A W-on-Zr substitution in ZrAgZn2 [P4/mmm, #123] (1-in-8 replacement) was studied in PBEsol, where its substitution energy equals 1.43 eV.
The (11-20) surface of Ti4SnBiN2 [P-6m2] (4.8 Å film) was studied in AM05, where its work function equals 3.33 eV.